Simulation summary

a-InGaZnO<sub>4</sub>, O atom (bonded to 2 Ga and 1 Zn; 3.43 Å from the defect) at interstitial H (charge +1; as a hydroxyl; nearest metals Ga at 2.5 Å, Zn at 2.5 Å, Zn at 2.7 Å, Ga at 2.7 Å and Ga at 2.8 Å) by LAK on r²SCAN geometries (remark: such values missed their lab check; a learned potential made the glass; includes a lasting rearrangement of the glass) → ¹⁷O quadrupole coupling constant (C_Q) 4.75 MHz